First-principles data

(110) Hf5 Mn1 Rh4 surface [P4/mmm, tetragonal], 6.8 Å film / HSE06 (remark: doubtful) / N(E) within ~0.2 eV of E_F 0.469 states/eV per atom / spin polarization near E_F -8.39 %
Fe7 Ga1 N2 [Fm-3m, cubic] / HSE06 / largest atomic spin magnetic moment 3.107 μB
(001) Fe4 Sn6 Y1 surface [I-42m, tetragonal], 9.4 Å film / BEEF-vdW (remark: doubtful: it includes the strain energy of another functional's geometry) / specific surface energy 0.77 J/m^2
Pb1 Te2 Zn1 [P3m1, trigonal], isolated sheet, 1 layer / PBEsol / calculated minimum direct energy gap 1.434 eV
Al3 Cu1 La3 Pd2 [P31m, trigonal], gadolinium atom occupying a lanthanum lattice site (Gd(La)), 1 in 9 / HSEsol / N(E) within ~0.4 eV of E_F 0.429 states/eV per atom / spin polarization near E_F 0.41 % / total magnetic moment per cell 7.215 μB / largest atomic spin magnetic moment 7.139 μB
TiNbZn4 [F-43m], neutral B interstitial, 24-atom cell / rVV10 / N(E) within ~0.4 eV of E_F 0.754 states/eV per atom
(001) Ga2 Hf2 Pt1 surface [C2/m, monoclinic], 8.6 Å film / r²SCAN+SOC (remark: doubtful: it includes the strain energy of another functional's geometry) / specific surface energy 1.87 J/m^2
As2 Se3 [C2/m, monoclinic], titanium atom occupying an arsenic lattice site (Ti(As)) (3-fold site), 1 in 12 / BEEF-vdW / substitution energy -1.94 eV
(100) Al1 Cu1 Nb1 surface [I4mm, tetragonal], 8.6 Å film / HISS / calculated band gap E_g 0.00 eV
Ta6WC7 [P-1], neutral B interstitial, 42-atom cell, from the pure elements / HSE06 (remark: doubtful: it includes the strain energy of another functional's geometry) / formation energy E_f 2.89 eV
ScZr4N4 [I4/m], (001) surface, 4.5 Å film / r²SCAN+SOC (remark: doubtful: it includes the strain energy of another functional's geometry) / specific surface energy 1.56 J/m^2
Mo1 Se5 Te3 V1 W2 [Pm, monoclinic] / LDA (remark: doubtful: it includes the strain energy of another functional's geometry) / mixing energy relative to Mo3VSe5Te3 and W3VSe5Te3 in the Pm structure -1.809 meV per atom